{"formula": "niobium arsenide (NbAs)", "sg": "I4_1md", "case": "free-standing wire, 0.61 nm across and running along [110],, 8 atoms/cell, cell formula Nb4As4, 300 K, I ∥ wire axis", "xc": "r2SCAN meta-GGA", "remark": "not checked against measurements; partly reconstructed from the ideal cut", "ballistic conductance [G₀]": 3.00, "ballistic conductance per cross-sectional area [×10¹⁵ S/m²]": 0.804, "ratio to the bulk's ballistic conductance per area": 14.3, "ratio to the bulk's conductivity (at the same constant relaxation time)": 28.4}
{"formula": "intermetallic Mo3Al", "sg": "Pm-3n", "case": "free-standing wire, 0.48 nm across and running along [100],, 6 atoms/cell, cell formula Al2Mo4, 300 K, I ∥ wire axis", "xc": "PBEsol + non-self-consistent spin-orbit coupling on rescaled r²SCAN geometries", "remark": "not checked against measurements", "ballistic conductance (Fermi level shifted by -0.2 eV) [G₀]": 3.84, "ballistic conductance (Fermi level shifted by -0.1 eV) [G₀]": 3.99, "ballistic conductance (Fermi level shifted by +0.1 eV) [G₀]": 3.37, "ballistic conductance (Fermi level shifted by +0.2 eV) [G₀]": 2.85}